DFT results

CdMg2S3 [P3m1] / DFT-PBEsol / largest normal-mode wavenumber at the simulation cell's Brillouin-zone center: 369.7 cm^-1
silver dicyanamide (AgC$_{2}$N$_{3}$) [Pnma] / hybrid DFT (HSE06) / theoretical energy band gap: 4.87 eV
ordered Cd$_{0.5}$Hg$_{0.5}$Te [R3m] / Stillinger-Weber (force field) / V/N: 33.8 A^3/atom
HfZr$_{2}$NiRu$_{2}$ [I4mm] / HSEsol / theoretical energy band gap: 0.00 eV
ordered Rb$_{0.5}$Li$_{0.5}$O [P6$_{3}$/mmc] / DFT (LDA) / electron effective mass m*: 0.43 mₑ
TiPdAu$_{2}$ [Pmmn] / MACE-MPA-0 (machine-learned potential) / heat of formation: -0.46 eV atom⁻¹
Pb$_{5}$Si$_{3}$ [Cm], cell parameters taken from Sn$_{5}$Si$_{3}$ / MS0 / theoretical energy band gap: 0.00 eV
Nb3Pt2 [I4/mmm] / hybrid DFT (HSE06) / V/N: 16.4 A^3/atom
LiNbO3-type zinc metatitanate, -0.8% axial strain in the [1$\bar{1}$00] direction / DD-RSH-CAM / theoretical direct gap E$_{g}$,dir: 5.890 eV [measured: unstrained ZnTiO3 (R-3): band gap 3.1 eV]
HfTaW$_{4}$ [Cmmm], cell parameters taken from TiTaW$_{4}$ / optB86b-vdW / N(E) within ~0.2 eV of E$_{F}$: 0.564 states/eV per atom
Mg$_{3}$NiO$_{4}$ [Pm$\bar{3}$m], -1.5% axial strain in the [110] direction / DFT-PBEsol / net spin moment: 0.00 μB per atom
Al$_{4}$N$_{3}$P [P$\bar{4}$3m], at 12 gigapascals / DFT (r2SCAN) (remark: without LO-TO splitting) / highest-frequency Γ mode without LO–TO splitting: 639 cm^-1
Al$_{4}$CN$_{2}$O [I$\bar{4}$2m], at 9 gigapascals / DFT (r2SCAN) / relative volume variation: -4.284 %
ordered Ge$_{0.75}$Si$_{0.25}$ [R3m] / HSE12 / theoretical direct gap E$_{g}$,dir: 1.396 eV
La$_{3}$As$_{2}$S [P$\bar{3}$m1] / DFT-PBEsol / B$_{0}$: 76 GPa
ScAgCuIn [F$\bar{4}$3m], +2% equibiaxial strain in (001), other strain components zero / DFT (r2SCAN) / N(E) within ~0.2 eV of E$_{F}$: 0.373 states/eV per atom / ⟨v$_{F}$⟩: 6.192 10⁵ m/s / E(ε) − E(0): 9.061 meV/atom / mean in-plane stress σ$_{∥}$ (positive = tensile): 3.838 GPa